Simulation summary

Ca2LiAsSe(11-28) (space group P6_3/mmc) by r2SCAN+rVV10 → surface energy 0.88 J/m²
calcium selenite(100) (space group P2_1/c) by r²SCAN → surface energy 0.26 J/m²
pyrochlore V2Er2O7(331) by r²SCAN → surface energy 1.11 J/m²
ordered Ge0.5Si0.5(21-2) (space group P2_1) by r²SCAN (remark: may be polar) → surface energy 1.40 J/m²
intermetallic ScIrZn(011) (space group Cmcm) by r²SCAN → surface energy 1.50 J/m²
Ti2Co3Si (titanium cobalt silicide) (space group P6_3/mmc), (21-30) slab by r²SCAN → surface energy 2.70 J/m²
LiTa2B6 (lithium tantalum boride) (space group P6/mmm), (10-10) slab by r²SCAN → surface energy 2.78 J/m²
VFe3B4 (vanadium iron boride) (space group Pmm2), (112) slab by r²SCAN → surface energy 2.75 J/m²
NaBi4S7 (sodium bismuth sulfide) (space group R-3m), (0001) slab by r2SCAN+rVV10 → surface energy 0.15 J/m²
stannum indium sulfide(11-20) (space group R3m) by r2SCAN+rVV10 → surface energy 0.56 J/m²
Mg3Se2S(010) (space group Cc) by r2SCAN+rVV10 → surface energy 0.69 J/m²
tetragonal calcium titanium trioxide perovskite(310) by r2SCAN+rVV10 → surface energy 1.51 J/m²